Computed values

Al-terminated Ni₂Al₃(101̄1) with an adlayer of NH₃, A = 1.21 nm²; harmonic free energies on RPBE//rev-vdW-DF2 (remark: not checked against measurements; rough, and ignores reactions); equilibrium surface coverage at 200 °C under 10 Pa of NH₃ 0.0 per nm²; equilibrium surface coverage at 300 °C under 10 Pa of NH₃ 0.0 per nm²; equilibrium surface coverage at 400 °C under 10 Pa of NH₃ 0.0 per nm²
surface-bound NH₃ on the (100) facet of rhodium, A = 1.16 nm²; harmonic free energies on RPBE//rev-vdW-DF2 (remark: rough, and ignores reactions); equilibrium surface coverage at 200 °C under 10 Pa of NH₃ 0.0 per nm²; equilibrium surface coverage at 300 °C under 10 Pa of NH₃ 0.0 per nm²; equilibrium surface coverage at 400 °C under 10 Pa of NH₃ 0.0 per nm²